Simulation summary

formula  space group  theory  real permittivity ε′ at 633 nm  imaginary part of the dielectric function at 633 nm
Zn4CuPt5  No. 123  r²SCAN  -5.0  16
AgPtLa  No. 51  r²SCAN  2.5  12
Al2MoTi2  No. 12  r²SCAN  1.9  26
Au3Pd  No. 59  r²SCAN  -5.5  15
AgNi4La2As3  No. 115  r²SCAN  2.9  17
Sn3AuPt4Sr2  No. 115  r²SCAN  -5.6  11
RhSc6As2  No. 189  r²SCAN  -0.52  12
Ir2RhMg5  No. 55  r²SCAN  -7.3  19
Mo5V  No. 65  r²SCAN  -1.2  29
BiSr2As2  No. 127  r²SCAN+rVV10  -6.2  14
SnSbAs  No. 156  r²SCAN+rVV10  -39  15
SnPd2BaAs  No. 129  r²SCAN  -6.9  10
AgCu4Sr  No. 216  r²SCAN  -6.0  11
AuMg5  No. 189  r²SCAN  -33  25
Pd3Ca2P4  No. 139  r²SCAN  -8.2  13
AlGa2Sc3  No. 65  r²SCAN  -2.0  29
Rh7La4P6  No. 229  r²SCAN  -2.2  20
Al8BC5  No. 166  r²SCAN  4.2  0.85
AuPt8Y3  No. 160  r²SCAN  6.1  23
NbCo4Ga3  R-3m  r²SCAN  11  24
Pt2B  P63/mmc  r²SCAN  -3.0  16
Ni2EuP2  No. 139  r²SCAN  0.65  13
CoHfSi  No. 63  r²SCAN  -0.18  18
Ag2In3Ga9  Immm  r²SCAN  -40  32